Computed values

## As3B6PSb2 [P3m1, No. 156], neutral vacancy on the phosphorus sublattice, 48-atom cell
DD-r²SCANH results
net spin magnetic moment per cell: 1 μB

## Ag6Ba3Ga8Pd2Sr [Fmm2, No. 42]
r²SCAN results
crystal density: 7.029 g/cc
average nearest-neighbor distance: 2.790 angstrom
lattice constant a: 9.183 angstrom
unit-cell edge length b: 9.194 angstrom
c: 21.46 angstrom
Ba–neighbour distance averaged over the 18 closest atoms: 3.603 angstrom

## C2Sc3Y3 [C2, No. 5]
r²SCAN results
Y–neighbour distance averaged over the 2 closest atoms: 2.493 angstrom
Sc–neighbour distance averaged over the 2 closest atoms: 2.279 angstrom

## AsCuF5 [C2/c, No. 15], freestanding sheet, 2 layers
HSE06+D3 results
remark: not the ground state
computed E_gap: 3.7 eV

## Pd3S4 [Fd-3m, No. 227], neutral palladium self-interstitial, 56-atom cell
rMS-RPBEl results
mean density of states in a window of roughly ±0.4 eV centred on EF: 0.402 states/eV per atom

## FeZn [P4/mmm, No. 123], (110)-oriented surface, 8.9 Å film
MACE-MPA-0 (machine-learned potential) results
E_surf: 1.5 J m-2

## F2K3NaO6P2 [P-3m1, No. 164]
LDA results
computed largest eigenvalue gap in the neighborhood of the Fermi level: 4.338 eV
computed gap between the highest occupied and lowest unoccupied levels: 4.338 eV

## Ca2Cs3H8Rb [Amm2, No. 38]
HSE06 results
computed E_gap: 4.0 eV

## Pb2SSe [Cm, No. 8], arsenic dopant on a sulfur site (site 3 of 3), 16.7% As
r²SCAN results
average nearest-neighbor distance at the 6-coordinate dopant site: 2.976 angstrom
change in cell volume per atom: -0.560 %

## AsCs2SbSr2 [P4mm, No. 99], neutral strontium-on-cesium antisite (14-fold site), 24-atom cell
r²SCAN results
remark: doubtful
net spin magnetic moment per cell: 0.111 μB
largest single-site spin moment (m_max): 0.011 μB

## InGa7P6Sb2 [Pm], Te substituting for Sb (next to 3 Ga and 1 In), 1 in 4
MACE-MPA-0+D3(BJ) (machine-learned potential) results
ΔE_sub: -0.4 eV

## AuCa2Pt [Amm2, No. 38], sodium dopant on a calcium site (next to 4 Au and 3 Pt), 1 in 12
r²SCAN+SOC results
remark: doubtful: it includes the strain energy of another functional's geometry
ΔE_sub: 1.3 eV

## Ge5SnTe6 [Pm, No. 6], carbon dopant on a germanium site (site 3 of 3), 1 in 10
PET-MAD-S 1.6 (machine-learned potential) results
ΔE_sub: 4.2 eV

## AgTi2Zr3 [P4/mmm, No. 123], (101)-oriented surface, 11.9 Å film
MACE-MPA-0 (machine-learned potential) results
E_surf: 1.5 J m-2

## Ba4LiO12Ta3 [Im-3m, No. 229]
r²SCAN results
computed largest eigenvalue gap in the neighborhood of the Fermi level: 3.406 eV
computed gap between the highest occupied and lowest unoccupied levels: 3.406 eV

## GeYZn [P63/mmc, No. 194]
r²SCAN results
mean density of states in a window of roughly ±0.4 eV centred on EF: 0.213 states/eV per atom

## Al5IrRh4 [P4/mmm, No. 123], neutral hydrogen interstitial, 40-atom cell, from the pure elements
r²SCAN+SOC results
remark: doubtful: it includes the strain energy of another functional's geometry
defect formation enthalpy ΔHf: 1.5 eV

## Pt5Se9Te [P3m1, No. 156]
OFR2 results
mean density of states in a window of roughly ±0.4 eV centred on EF: 0.277 states/eV per atom

## Au2Pt3 [C2/m, No. 12]
PBEsol results
lattice constant a: 4.848 angstrom
unit-cell edge length b: 2.798 angstrom
c: 11.72 angstrom
crystal density: 20.66 g/cc
average nearest-neighbor distance: 2.788 angstrom
Au–neighbour distance averaged over the 12 closest atoms: 2.819 angstrom

## fluorite-type PtSn2 [Fm-3m], Y substituting for Pt, 1 in 8
r²SCAN+SOC results
mean density of states in a window of roughly ±0.4 eV centred on EF: 0.370 states/eV per atom

## AgLaOSe [P4/nmm, No. 129]
r²SCAN results
hole eff. mass (directional harmonic avg.): 0.537 mₑ

## Al3Ba6GaGe2Si2 [P1, No. 1]
MACE-MPA-0 (machine-learned potential) results
cell volume per atom: 31 Å^3/atom

## Ga2Mn5Zn [I4/mmm, No. 139], (100)-oriented surface, 5.6 Å film
r²SCAN results
net magnetic moment μ: 2.4 Bohr magnetons per atom

## BaSiSnSrZn2 [P3m1, No. 156]
MACE-MPA-0 (machine-learned potential) results
Voigt–Reuss–Hill shear modulus: 23.57 GPa
VRH Young's modulus: 59.06 GPa
single-crystal elastic constant C11: 91.48 GPa
single-crystal elastic constant C12: 35.47 GPa
single-crystal elastic constant C13: 26.54 GPa
single-crystal elastic constant C33: 38.25 GPa

## AuMg6Pt5 [P2/m, No. 10], neutral nitrogen interstitial, 24-atom cell
MS-B86bl results
mean density of states in a window of roughly ±0.4 eV centred on EF: 0.236 states/eV per atom

## SnS [P4/nmm], (001) surface, 11.5 Å film
LDA results
remark: doubtful: it includes the strain energy of another functional's geometry
E_surf: 0.3 J m-2

## Cu2GeS3 [Imm2], (010) surface, 16.5 Å film
PBEsol results
E_surf: 0.4 J m-2

## CdTe [Pbca, No. 61], (100)-oriented surface, 7.8 Å film
HSE06 results
E_surf: 0.1 J m-2

## Al3InP2Sb2 [C2, No. 5]
r²SCAN results
bulk modulus B: 67 GPa

## PdSe2 [Pa-3, No. 205], manganese dopant on a palladium site, 1 in 8
r²SCAN results
mean density of states in a window of roughly ±0.4 eV centred on EF: 0.568 states/eV per atom

## HfSnTe4 [P3m1], I substituting for Te (site 3 of 4), 1 in 16
TM results
mean density of states in a window of roughly ±0.4 eV centred on EF: 0.373 states/eV per atom

## Al3Ga5Sb8 [Cm, No. 8], tellurium dopant on an antimony site (site 2 of 8), 1 in 24
r²SCAN results
remark: doubtful
ΔE_sub: 0.4 eV